First-principles data

Task: estimate the r2SCAN+rVV10 result for cubic Nb₃Co₃Sb₄ (I-43d).
Answer: calculated VBM–CBM gap 0.59 eV

Q: What does r2SCAN+rVV10 give for Ba2Ca (P-3m1) (remark: the magnetic order is undecided)?
A: The net magnetic moment μ is 0.40 μB/atom.

Q: What does DFT-r2SCAN give for Ag2AcBS4 (I-42m)?
A: The ε_∞ (r2SCAN) is 6.95.

Task: estimate the r2SCAN+rVV10 result for K2PtS2 (Immm).
Answer: ρ 4.74 g/cm3, formation energy ΔE_cp relative to the most competing phases -120 meV per atom and cohesive energy 3.94 eV/atom

Task: estimate the DFT-r2SCAN result for hexagonal YbMnB₄ (P6/mmm).
Answer: heat of formation -0.45 eV/atom

Task: estimate the r2SCAN+U, with Yb³⁺ and U = 5 eV result for tetragonal YbBi₂O₄Cl (P4/mmm) (U: 5, valence: 3).
Answer: r2SCAN+U band gap including 4f electrons 1.94 eV

Task: estimate the DFT-r2SCAN result for cubic gadolinium dihydride (Fm-3m).
Answer: rigidity modulus 51 GPa and Young's modulus E 127 GPa

Q: What does HSEsol give for trigonal CsLu₃O₄F₂ (P-3m1)?
A: The V/N is 15.1 A^3/atom.

Q: What does DFT-PBE give for VFe (Pm-3m)?
A: The heat of formation is -0.14 eV/atom.

Task: estimate the DFT-PBE result for trigonal PrIr₂O₆ (P-31m) (remark: 4f levels left out).
Answer: calculated minimum direct band gap 0.32 eV

Q: What does DFT-PBE give for orthorhombic ScNiGa (Pnma)?
A: The bulk elastic modulus is 109 GPa.

Q: What does HSEsol give for orthorhombic KCuSc₂S₄ (Cmcm)?
A: The net magnetic moment μ is 0.00 μB/atom.